We ran PET-MAD-S 1.6 (machine-learned potential) on Pb₃MgS₃Se (space group R3m, rhombohedral) and found that its shear modulus (Hill average) is 27.76 GPa, its Young's modulus (Hill average) is 71.85 GPa, its elastic constant C11 is 85.11 GPa, its elastic constant C12 is 39.36 GPa, its elastic constant C13 is 45.04 GPa and its elastic constant C33 is 95.74 GPa.
When GaAu₆Sr₄Si (space group Fmm2, orthorhombic) is calculated with r2SCAN meta-GGA, the density of states within about 0.4 eV of the Fermi level is 0.439 states/eV per atom and the highest zone-centre vibration of the computed cell is 309.0 cm⁻¹.
When Sn₃NbS₇Se (space group P3m1, trigonal) is calculated with HSE06 hybrid DFT (remark: doubtful: it includes the strain energy of another functional's geometry), the formation energy is -0.5 eV/atom.
When Mg3RhAg2 (space group P4/mmm) is calculated with r²SCAN+SOC, the volume is 17 Å³/atom.
We ran DFT (PBEsol) on ScAgGa (space group P-6m2) (remark: without LO-TO splitting) and found that its highest zone-center phonon frequency is 212 cm-1.
When RbCd4P2Bi (space group R-3m) is calculated with r2SCAN meta-GGA, the lowest optical phonon at the zone centre (negative if imaginary) is 26.10 cm⁻¹.
When Cu₂LaMg (space group Fm3̄m, cubic) (+3.6% isotropic strain within the (111) plane) is calculated with r2SCAN meta-GGA (remark: doubtful), the lowest optical phonon at the zone centre (negative if imaginary) is 37.52 cm⁻¹.
We ran GAM on Zr₂CN (space group Pnnm, orthorhombic) and found that its density of states within about 0.2 eV of the Fermi level is 0.422 states/eV per atom.
We ran DFT-LDA on CuCo₂Ta (space group P4/mmm, tetragonal) and found that its formation energy is -0.2 eV/atom.
We ran PBEsol+D3(BJ) on KGaSi (space group P-6m2) and found that its volume is 26 Å³/atom.
We ran DFT (PBEsol) on CdMg₃TeS₃ (space group R3m, rhombohedral) (remark: without LO-TO splitting) and found that its highest zone-center phonon frequency is 319 cm-1.
When Ga₂In₂NAs₃ (space group Cm, monoclinic) is calculated with vdW-DF-C09, the energy of mixing from Ga4NAs3 and In4NAs3 in the Cm structure is -16.41 meV/atom.
We ran DFT-LDA on gamma-AlTi (space group P4/mmm, tetragonal) (strained +3.6% in shear between [001] and [110]) and found that its lowest optical phonon at the zone centre (negative if imaginary) is 263.9 cm⁻¹.
We ran HSE06+D3 on Ti3SeO5 (space group P31m) and found that its volume is 15 Å³/atom.
We ran r²SCAN+SOC on KCs₂At₃ (space group P3̄m1, trigonal) and found that its mean electron effective mass is 0.29 m_e.
We ran evGW0@r²SCAN on In₂Cu₃ScO₆ (space group P3̄m1, trigonal) and found that its calculated band gap is 2.0 eV.